Computed values

Within DD-PBE0 on HSE06 geometries, the H–Sc complex (H_{i}–Sc_{Hf}) in monoclinic hafnium dioxide (charge -1, spin 1/2, about C1 symmetry, nucleus: Hf with 7 O at 2.04 to 2.26 Å, 5.79 Å from the atom with the most spin) (remark: hardly checked against measurements for such a metal; this charge is never the stable one; the orbital term is left out, and may be large; the isotropic part lacks core polarization) is found to have an isotropic hyperfine coupling constant of ¹⁷⁷Hf of 22.5 MHz and an axial part (A∥ − A_iso)/2 of the ¹⁷⁷Hf hyperfine tensor of -0.49 MHz.